Calculated properties

formula; case; method; remark; result
O interstitial near the Al2O3/4H-SiC(0001) interface; d = 5.0 Å into 4H-SiC, interface 2, 4H-SiC (000-1) (C face)/Al2O3, q = +2: bonded to 1 C + 2 Si, q = -2: bonded to 3 Si; HISS; "one site in one model; involves a charge that breaks a bond of the interface's own; the same calculation in HSE06 missed its lab check"; "transition level above valence band of 4H-SiC (0/-1) 2.74 eV; transition level above valence band of 4H-SiC (-1/-2) 3.58 eV"
Si vacancy (V_Si) near the SiO2/4H-SiC(11-20) interface; distance to interface 1: 3.8 Å, within 4H-SiC, site coordination: 4 C; r²SCAN; "one site in one model; one charge is only metastable; the same calculation in HSE06 missed its lab check"; transition level above valence band of 4H-SiC (-3/-4) 3.03 eV